DFT results

r2SCAN run on Na2S2 (P2_1/c) finished: density ρ = 1.90 g/cm^3, energy above the lowest-energy combination of other phases = 38 meV atom⁻¹, E_coh = 2.98 eV atom⁻¹ [lab value: Na2S2 (α, Na2O2 type, P-62m): density 2.01 g/cm³]
r2SCAN run on alpha-cristobalite GeO2 (P41212) finished: density ρ = 3.94 g/cm^3, energy above the lowest-energy combination of other phases = 72 meV atom⁻¹, E_coh = 4.93 eV atom⁻¹ [lab value: GeO2 (amorphous, glass): density 3.65 g/cm³; GeO2 (phase not stated): cohesive energy 340.9 kcal/mol (atomization energy per formula unit)]
r2SCAN run on RbCr3As3 (P2_1/m) finished: density ρ = 4.63 g/cm^3, energy above the lowest-energy combination of other phases = 132 meV atom⁻¹, E_coh = 3.14 eV atom⁻¹, N(EF) = 0.29 per eV per atom
r2SCAN run on CaTi2N3 (P-3m1) finished: density ρ = 4.58 g/cm^3, energy above the lowest-energy combination of other phases = 13 meV atom⁻¹, E_coh = 6.03 eV atom⁻¹, N(EF) = 0.28 per eV per atom
r2SCAN run on Ca2HfTaN4 (R-3m) finished: density ρ = 8.24 g/cm^3, energy above the lowest-energy combination of other phases = 15 meV atom⁻¹, E_coh = 6.32 eV atom⁻¹, N(EF) = 0.16 per eV per atom
r2SCAN run on YbCdPb (P-62m) finished: density ρ = 10.08 g/cm^3, energy above the lowest-energy combination of other phases = -31 meV atom⁻¹, E_coh = 2.44 eV atom⁻¹, N(EF) = 0.32 per eV per atom
r2SCAN+rVV10 run on Li2Br3O2(ClO2) (P-1) finished: density ρ = 3.29 g/cm^3, energy above the lowest-energy combination of other phases = 178 meV atom⁻¹, E_coh = 2.66 eV atom⁻¹
r2SCAN run on Ti3Sn (Cmcm) finished: density ρ = 6.03 g/cm^3, energy above the lowest-energy combination of other phases = 14 meV atom⁻¹, N(EF) = 0.68 per eV per atom [lab value: Ti3Sn (P63/mmc): density 6 g/cm³]